MoWS4 (space group C2/m) by r²SCAN (remark: doubtful: it includes the strain energy of another functional's geometry) → formation energy -0.96 eV per atom
Na2MgMn3O8 (space group R-3m) by r²SCAN (remark: doubtful: it includes the strain energy of another functional's geometry) → formation energy -2.14 eV per atom
SnSiGe2 (space group I-42d) by RPBE (remark: doubtful: it includes the strain energy of another functional's geometry) → formation energy 0.08 eV per atom
TiGeSi (space group F222) by RPBE (remark: doubtful: it includes the strain energy of another functional's geometry) → formation energy -0.42 eV per atom